Simulation summary

We ran vdW-DF3-opt2 on Ir2CoNiGe8 [I4/mmm] and found that its electronic density of states near the Fermi level (within about 0.4 eV) is 0.362 states/eV per atom.